hybrid DFT (HSE06) run on hexagonal Li3BF2 (P-6m2, no. 187) finished: calculated Eg = 0.4 eV